First-principles data

Cs₃H₂F [I4/mmm] by PET-MAD-S 1.6 (machine-learned potential) → average volume per atom 30.0 Å3/atom